Computed values

formula & symmetry & case & functional & remark & result \\
\hline
cuprite cuprous oxide & - & In at the Cu position, site fraction 1/32 & vdW-DF-cx & doubtful: it includes the strain energy of another functional's geometry & substitution energy E$_{sub}$ 0.0 eV \\
YScGa & - & (100)-oriented slab, ≈8-Å-thick layer with the outermost Ga substituted by Cd, indices in the ordered crystal's lattice basis & LDA & - & WF 3.8 eV \\
Ba$_{2}$Pt$_{3}$AuGa$_{4}$ & P-4m2 & Al at the Pt position (4-fold site), site fraction 1/12 & r2SCAN & - & D(E) averaged from about 0.4 eV below to about 0.4 eV above E$_{F}$ 0.519 states/eV per atom \\
SrPd$_{2}$In(10-10) surface & P6$_{3}$/mmc & thickness t = 7.9 Å & r2SCAN+SOC & - & WF 3.2 eV \\
YIrGa(001) surface & Pnma & thickness t = 7.7 Å & SCAN+rVV10 & - & D(E) averaged from about 0.2 eV below to about 0.2 eV above E$_{F}$ 0.842 states/eV per atom \\
Ti$_{3}$Rh$_{4}$Au & R-3m & - & PBEsol & without LO-TO splitting & highest-frequency Γ mode without LO–TO splitting 293 cm⁻¹ \\
YPt6B2 & P-31m & Ga substituting for B, 1 in 6 & PET-OMAD-S (machine-learned potential) & - & substitution energy E$_{sub}$ 1.6 eV \\
Mg$_{4}$SnSiO$_{8}$ & C2/m & neutral vacancy on the O sublattice (next to 3 Mg and 1 Sn), cell size N$_{atoms}$ = 28 & r2SCAN & - & theoretical maximum gap around the Fermi energy 3.195 eV; theoretical occupied-unoccupied gap 3.195 eV \\
CsAu$_{2}$P(110) surface & Cmcm & thickness t = 8.7 Å & BLYP & - & EA 2.3 eV \\
Y2V2O7 & C2/m & (110) surface, 10.7 Å film & HISS & - & net magnetic moment μ 0.2 Bohr magnetons per atom \\
TiTa$_{2}$Nb$_{3}$C$_{3}$ & R3 & neutral vacancy on the Ta sublattice (site 2 of 2), cell size N$_{atoms}$ = 36 & r2SCAN+D3(BJ) & - & D(E) averaged from about 0.4 eV below to about 0.4 eV above E$_{F}$ 0.545 states/eV per atom \\
Al3InS4 & Pm & - & PBEsol & - & polycrystalline transverse sound velocity 2.525 km s⁻¹; θ$_{D}$ from elastic constants 300.7 K \\
Nb$_{3}$Te$_{2}$ & I4/mmm & two-dimensional (2D) nanosheet, 1-layer slab & r2SCAN+rVV10 & - & D(E) averaged from about 0.2 eV below to about 0.2 eV above E$_{F}$ 0.454 states/eV per atom \\
TiCrN & P4/nmm & neutral vacancy on the Cr sublattice, cell size N$_{atoms}$ = 24 & r2SCAN & doubtful & maximum atomic displacement in the host lattice 0.122 angstrom \\
WC-type HfS & P-6m2 & Se substituting for S, 1 in 18 & r2SCAN+SOC & - & D(E) averaged from about 0.4 eV below to about 0.4 eV above E$_{F}$ 0.095 states/eV per atom \\
BaSrPt$_{2}$Ga$_{2}$(11-20) surface & P-3m1 & thickness t = 10.9 Å & r2SCAN & - & surface energy γ 0.9 J m-2 \\